Calculated properties

We ran r2SCAN meta-GGA on Rb3MnH8 in P6_3mc and found that its calculated band gap is 2.20 eV.